Computed values

half-Heusler MgCuSb by DFT-r2SCAN => net spin moment 0.0 μB/atom
orthorhombic MgScO(BO3) [No. 26] by DFT-r2SCAN => net spin moment 0.0 μB/atom